{"compound": "AlN in non-crystalline form", "system": "reaction Al-N + CH3OH → Al-OCH3 + H-N of one molecule with one Al-N bond, min. found across such bonds", "method": "r2SCAN+rVV10", "remark": "this method missed its lab check on reaction energies; a learned potential made the glass; the search is unsure in glasses with a metal", "reaction energy (from the free gas and the empty glass, negative if favourable) [eV]": 1.03}
{"compound": "Si-N bond-breaking reaction in wet etching of silicon nitride by aqueous F⁻ (cluster model Si(NH2)3-NH2)", "system": "2 additional explicit H₂O, etchant at 1 mol L⁻¹, associative reaction path", "method": "LC-ωPBE-D3(BJ)/SMD//B3LYP-D4", "remark": "this method missed its lab check; ωB97M-V's Si-N barriers are far below those from measured etch rates", "Gibbs energy barrier at 25 °C (largest rise from the reactants or any minimum reached first) [kJ/mol]": 74.3, "log10 of the Eyring rate per bond in s⁻¹ (25 °C, 1 mol/L of etchant)": -0.2}
{"compound": "molybdenum", "space_group": "Im-3m", "system": "Mn_Mo-O_i pair, supercell with 108 lattice sites", "method": "RPBE on rescaled r2SCAN geometries", "remark": "not checked against measurements; the functionals find different magnetic states", "binding energy (of the most stable configuration found, positive if they attract) [eV]": 0.797}
{"compound": "amorphous phase of In-Ga-Zn-O with 2:3:1 cation stoichiometry", "system": "O atom (bonded to 3 Ga at 1.81 to 2.11 Å), quenched sample no. 7, free of defects", "method": "r2SCAN", "remark": "such values missed their lab check; a learned potential made the glass", "quadrupole coupling C_Q of ¹⁷O [MHz]": 5.38, "field-gradient asymmetry η": 0.30}
{"compound": "amorphous In-Zn mixed oxide with a molar In-to-Zn ratio of 1:5", "system": "Zn atom (bonded to 4 O; 2.70 Å from the defect) at interstitial H (charge -1; as a hydroxyl; nearest metals Zn at 2.4 Å, Zn at 2.4 Å, Zn at 2.7 Å, Zn at 2.7 Å and Zn at 3.0 Å)", "method": "LAK on r2SCAN geometries", "remark": "such values missed their lab check; a learned potential made the glass; it may ionize in a larger cell; metals trap two of the electrons, and in HSE06 such forms are almost never as stable as charge +1; includes a lasting rearrangement of the glass", "quadrupole coupling C_Q of ⁶⁷Zn [MHz]": 26.0}
{"compound": "monoclinic hafnium dioxide", "system": "Zr-La pair (Zr_Hf–La_Hf), total magnetic moment 1 μB for q = 0 and 0 μB for q = -1", "method": "r2SCAN", "remark": "the host also self-traps holes; such energies were too low in their lab check", "vertical photoionization energy (hole release from charge 0) [eV]": 1.35}
{"compound": "(101) face of alpha-cristobalite (SiO2) bearing 4.9 OCH3 groups per square nanometer", "system": "C atom (in CH3AlCl; bonded to 3 H and Al) of reacted AlMe2Cl (split into CH3AlCl (on O) and C2H6 (with CH3 from the slab, with no bond to the surface)), 0.61 nm⁻² coverage", "method": "PBEsol ΔSCF on r2SCAN+rVV10 geometries", "remark": "its lab check passed, but had no case like this; other products may be lower", "core-level C 1s binding energy (from the vacuum level of the adsorbate-free surface, calibrated to one measured line) [eV]": 288.09}
{"compound": "gas-phase abstraction Si(CH3)3(N(CH3)2) + Br → Si(CH3)3(N(CH2)(CH3)) + HBr", "method": "collision-limit rate theory on ωB97M-V//ωB97X-D3(BJ)", "remark": "no saddle was found, and the real rate may be far lower", "log10 of an upper bound on the reaction probability per collision (100 °C, high-pressure limit)": -0.9, "log10 of an upper bound on the reaction probability per collision (200 °C, high-pressure limit)": -0.5, "log10 of an upper bound on the reaction probability per collision (300 °C, high-pressure limit)": -0.2, "log10 of an upper bound on the reaction probability per collision (400 °C, high-pressure limit)": -0.1}
{"compound": "clean c-TaN(100) with a distorted structure", "system": "O atom (bonded to N, and to Ta of the surface) of intact adsorbed NO, 0.65 nm⁻² coverage", "method": "PBEsol ΔSCF on r2SCAN+rVV10 geometries", "remark": "not checked against measurements; the thin slab distorts; the surface is metastable, as it has a lower form; the slab is probably too thin, so it may be 0.4 eV off; a bond of the surface opens", "core-level O 1s binding-energy shift (relative to O bonded to 2 H in gaseous H2O, after adding the adsorbate-free surface's work function) [eV]": -4.41}
{"compound": "wurtzite GaN", "space_group": "P63mc", "system": "Si on Ga's site next to a vacancy of Ga, net spin 1 μB at charge -1 and 0 μB at charge -2", "method": "HSE06", "remark": "such barriers missed their lab check, and real ones can be far lower", "classical capture barrier from the configuration-coordinate curves (electron capture at charge -1) [eV]": 0.17, "Marcus capture barrier (electron capture at charge -1) [eV]": 0.22, "Marcus capture barrier (hole capture at charge -2) [eV]": 0.66}
{"compound": "amorphous phase of In-Ga-Zn-O with 3:2:1 cation stoichiometry", "system": "O atom (bonded to 2 In and 1 Ga; 2.73 Å from the defect) at an O vacancy holding two H (charge 0; as two H on metals; the missing O was bonded to 2 In and 2 Ga; nearest metals Ga at 1.6 Å, Ga at 1.9 Å, In at 2.9 Å, In at 3.4 Å and In at 3.5 Å)", "method": "r2SCAN", "remark": "such values missed their lab check; a learned potential made the glass; includes a lasting rearrangement of the glass", "quadrupole coupling C_Q of ¹⁷O [MHz]": 6.24, "field-gradient asymmetry η": 0.27}
{"compound": "ordered In0.5Al0.5P", "space_group": "P-4m2", "system": "Ta on the In site, optimal growth conditions for doping, Ta at -1.85 eV and In at -0.55 eV on a chemical-potential scale where the pure elements are 0", "method": "r2SCAN with HSE06 band edges", "remark": "not checked against measurements", "formation energy with Fermi level at valence band top (charge +2) [eV]": 1.22, "formation energy with Fermi level at valence band top (charge +1) [eV]": 1.76, "formation energy with Fermi level at valence band top (charge 0) [eV]": 2.96, "formation energy with Fermi level at valence band top (charge -1) [eV]": 5.26, "formation energy with Fermi level in mid gap [eV]": 2.89}